Calculated properties

| compound | symmetry | system | theory | result | experimental value |
|---|---|---|---|---|---|
| orthorhombic ScInTe3 | Cmc21, No. 36 | - | rev-vdW-DF2 | formation energy per atom -0.7 eV atom⁻¹ | - |
| tetragonal AgAuZnSiS4 | I-4, No. 82 | +2% biaxial strain in the (001) plane, other dimensions held | optB88-vdW | direction-averaged hole mass mh (harmonic mean) 1.013 mₑ | - |
| orthorhombic CdHg4S3Te2 | Imm2, No. 44 | - | PBEsol | volume 29 Å³ per atom | - |
| 3R graphite (C) | - | - | PBEsol | theoretical bandgap energy 0.0 eV | C (diamond, Fd-3m): band gap = 5.4 eV (300 K) |